Cd1 Se1 Te2 Zn2 (I-4m2) by HSE06 → calculated E_g 1.68 eV
TiCo2P2 (P-3m1) by AM05 → calculated E_g 0.00 eV